bare amorphous HfO2, O atom (bonded to H and C, and to Hf of the surface; donating an H bond to O) of intact adsorbed EtOH, coverage 0.84 per nm² by r2SCAN+rVV10 (remark: one small patch, and a learned potential made the glass; at best metastable, as a reacted form is lower) => bond length O-H 1.08 Å, bond length O-C 1.45 Å, bond length O-Hf (to the surface) 2.14 Å, hydrogen-bond length from H to its acceptor (donated to O) 1.38 Å, height above the adsorbate-free surface's top heavy atom 0.1 Å